[HSE06] Sc2Ba2Sb2P (space group I4/mmm, no. 139), (100) surface plane, 4.9 Å thick film: calculated VBM–CBM gap = 0.0 eV
[WC] SnCuAu2Te4 (space group I-42m, no. 121), neutral gold antisite on the tin site (Au_Sn), supercell size: 32 atoms, reference: pure elements (remark: doubtful: it includes the strain energy of another functional's geometry): defect formation enthalpy ΔHf = 1.2 eV
[LDA] Si2SeS (space group P1, no. 1) (remark: doubtful: it includes the strain energy of another functional's geometry): formation energy from the elements = -0.4 eV per atom
[r²SCAN] AlIn5Sb6 (space group P-4m2, no. 115), neutral antimony antisite on the indium site (Sb_In) (site 2 of 3), 24-atom host supercell: calculated E_gap (HOMO-LUMO) = 0.000 eV
[HISS] Hf3Si2 (space group P4/mbm): DOS near EF (about ±0.4 eV) = 0.461 states/eV per atom
[PBEsol] LaBrI2 (space group P21/m, no. 11), neutral iodine vacancy (V_I) (site 2 of 2), supercell size: 32 atoms, reference: pure elements: defect formation enthalpy ΔHf = 3.0 eV
[AM05] Sn4AuPd (space group P4/mmm, no. 123), substitutional cadmium on the tin site (Cd_Sn), 25% Cd doping: DOS near EF (about ±0.4 eV) = 0.372 states/eV per atom
[PBEsol] Al4Ni3Ru2Ti, thin (110)-oriented layer, approx. thickness 8 Å, Ag instead of the outermost Al: DOS near EF (about ±0.2 eV) = 0.681 states/eV per atom
[r²SCAN] Al5Ti4 (space group I4/mmm, no. 139), neutral titanium antisite on the aluminum site (Ti_Al) (next to 8 Al and 4 Ti), 27-atom host supercell: DOS near EF (about ±0.4 eV) = 0.789 states/eV per atom
[MGGAC] Mo2WS3Se3 (space group P3m1, no. 156), substitutional bismuth on the selenium site (Bi_Se) (site 2 of 3), 1 in every 12 substituted (remark: doubtful): cell spin magnetic moment = 1.012 Bohr magnetons
[PBEsol] CdSb2O6 (space group P-31m, no. 162), neutral oxygen vacancy (V_O), supercell size: 27 atoms, reference: pure elements: defect formation enthalpy ΔHf = 3.5 eV
[r²SCAN] L10 HgPt, (110) surface plane, 8.4 Å thick film (remark: doubtful): electron work function = 4.7 eV
[r²SCAN] NiCoSi2 (space group P21, no. 4), (001) surface plane, 8.8 Å thick film: DOS near EF (about ±0.2 eV) = 0.476 states/eV per atom
[r²SCAN] Fe (space group Fm-3m, no. 225), (111) surface plane, 9.8 Å thick film (remark: doubtful): electron work function = 4.8 eV; vs experiment: Fe (bcc, Im-3m): work function 4.81 eV (single crystal, (111) face, photoemission)
[r²SCAN] TlLi2I3 (space group P-4m2, no. 115), substitutional mercury on the thallium site (Hg_Tl), 1 in every 4 substituted: length of lattice vector a = 4.504 Å, lattice constant c = 10.83 Å, average distance from the dopant site to its 8 nearest neighbors = 3.638 Å, change in cell volume per atom = 5.229 %
[rMS-RPBEl] RaN2 (space group C2/c, no. 15), (010) surface plane, 8.9 Å thick film: DOS near EF (about ±0.2 eV) = 0.586 states/eV per atom